Calculated properties

La5Mo2O12 [P1] was studied in r²SCAN+U, where its highest phonon frequency ω_max equals 730 cm^-1, its centroid of the phonon DOS equals 303 cm^-1, its Debye temperature from the mean lattice vibrational frequency equals 582 K, its widest gap in the phonon density of states equals 16 cm^-1, its energy of zero-point lattice vibrations equals 56.4 meV per atom and its mass-specific isochoric heat capacity at 298 K equals 0.359 J/(g K). pyrite-type CdS2 was studied in r2SCAN, where its highest phonon frequency ω_max equals 498 cm^-1, its centroid of the phonon DOS equals 193 cm^-1, its Debye temperature from the mean lattice vibrational frequency equals 370 K, its widest gap in the phonon density of states equals 244 cm^-1, its energy of zero-point lattice vibrations equals 35.9 meV per atom and its mass-specific isochoric heat capacity at 298 K equals 0.386 J/(g K). Within r2SCAN, SrHBr (strontium hydride bromide) [P4/nmm] is found to have a highest phonon frequency ω_max of 1032 cm^-1, a maximum ω_LO(Γ) of 1032 cm^-1, a centroid of the phonon DOS of 351 cm^-1, a Debye temperature from the mean lattice vibrational frequency of 674 K, a widest gap in the phonon density of states of 577 cm^-1 and an energy of zero-point lattice vibrations of 65.3 meV per atom. BaP8 [P-1] was studied in r2SCAN, where its highest phonon frequency ω_max equals 495 cm^-1, its centroid of the phonon DOS equals 263 cm^-1, its Debye temperature from the mean lattice vibrational frequency equals 505 K, its widest gap in the phonon density of states equals 66 cm^-1, its energy of zero-point lattice vibrations equals 48.9 meV per atom and its mass-specific isochoric heat capacity at 298 K equals 0.497 J/(g K). Rb2Sr2(CO3)3 [I213] was studied in r2SCAN, where its highest phonon frequency ω_max equals 1521 cm^-1, its maximum ω_LO(Γ) equals 1514 cm^-1, its centroid of the phonon DOS equals 481 cm^-1, its Debye temperature from the mean lattice vibrational frequency equals 923 K, its widest gap in the phonon density of states equals 423 cm^-1 and its energy of zero-point lattice vibrations equals 89.5 meV per atom. Within r2SCAN, YHf3N4 [P63/mmc] is found to have a highest phonon frequency ω_max of 538 cm^-1, a centroid of the phonon DOS of 317 cm^-1, a Debye temperature from the mean lattice vibrational frequency of 609 K, a widest gap in the phonon density of states of 178 cm^-1, an energy of zero-point lattice vibrations of 59.0 meV per atom and a mass-specific isochoric heat capacity at 298 K of 0.235 J/(g K). Within r2SCAN, scheelite-type sodium perrhenate is found to have a highest phonon frequency ω_max of 992 cm^-1, a centroid of the phonon DOS of 368 cm^-1, a Debye temperature from the mean lattice vibrational frequency of 705 K, a widest gap in the phonon density of states of 491 cm^-1, an energy of zero-point lattice vibrations of 68.4 meV per atom and a mass-specific isochoric heat capacity at 298 K of 0.413 J/(g K). Within r2SCAN, K6CdO4 [P63mc] is found to have a highest phonon frequency ω_max of 456 cm^-1, a maximum ω_LO(Γ) of 451 cm^-1, a centroid of the phonon DOS of 182 cm^-1, a Debye temperature from the mean lattice vibrational frequency of 349 K, a widest gap in the phonon density of states of 12 cm^-1 and an energy of zero-point lattice vibrations of 33.8 meV per atom. ZnC2O4 [P21/c] was studied in r2SCAN, where its highest phonon frequency ω_max equals 1761 cm^-1, its maximum ω_LO(Γ) equals 1761 cm^-1, its centroid of the phonon DOS equals 609 cm^-1, its Debye temperature from the mean lattice vibrational frequency equals 1168 K, its widest gap in the phonon density of states equals 414 cm^-1 and its energy of zero-point lattice vibrations equals 113.2 meV per atom. L12 Zr3In was studied in r2SCAN, where its highest phonon frequency ω_max equals 194 cm^-1, its centroid of the phonon DOS equals 137 cm^-1, its Debye temperature from the mean lattice vibrational frequency equals 262 K, its widest gap in the phonon density of states equals 0 cm^-1, its energy of zero-point lattice vibrations equals 25.4 meV per atom and its mass-specific isochoric heat capacity at 298 K equals 0.247 J/(g K). Within r²SCAN+U, YTiO3 [Cc] is found to have a highest phonon frequency ω_max of 732 cm^-1, a centroid of the phonon DOS of 347 cm^-1, a Debye temperature from the mean lattice vibrational frequency of 665 K, a widest gap in the phonon density of states of 9 cm^-1, an energy of zero-point lattice vibrations of 64.5 meV per atom and a mass-specific isochoric heat capacity at 298 K of 0.526 J/(g K). RbKHg2As2 [P-3m1] was studied in r²SCAN+rVV10 (remark: may be too low, without LO-TO splitting), where its highest phonon frequency ω_max equals 200 cm^-1. Within r2SCAN, Ca2InTaO6 [P21/c] is found to have a highest phonon frequency ω_max of 795 cm^-1, a centroid of the phonon DOS of 329 cm^-1, a Debye temperature from the mean lattice vibrational frequency of 631 K, a widest gap in the phonon density of states of 89 cm^-1, an energy of zero-point lattice vibrations of 61.2 meV per atom and a mass-specific isochoric heat capacity at 298 K of 0.420 J/(g K). Ni5Al3 [Cmmm] was studied in r2SCAN, where its highest phonon frequency ω_max equals 418 cm^-1, its centroid of the phonon DOS equals 240 cm^-1, its Debye temperature from the mean lattice vibrational frequency equals 461 K, its widest gap in the phonon density of states equals 28 cm^-1, its energy of zero-point lattice vibrations equals 44.7 meV per atom and its mass-specific isochoric heat capacity at 298 K equals 0.472 J/(g K). Within r²SCAN+rVV10, ZrP2O6F2 [P-3m1] is found to have a highest phonon frequency ω_max of 1306 cm^-1, a maximum ω_LO(Γ) of 1291 cm^-1, a centroid of the phonon DOS of 485 cm^-1, a Debye temperature from the mean lattice vibrational frequency of 930 K, a widest gap in the phonon density of states of 286 cm^-1 and an energy of zero-point lattice vibrations of 90.2 meV per atom. Within r2SCAN, 1H-CaAlSi [P-6m2] is found to have a highest phonon frequency ω_max of 459 cm^-1, a centroid of the phonon DOS of 221 cm^-1, a Debye temperature from the mean lattice vibrational frequency of 425 K, a widest gap in the phonon density of states of 16 cm^-1, an energy of zero-point lattice vibrations of 41.2 meV per atom and a mass-specific isochoric heat capacity at 298 K of 0.702 J/(g K).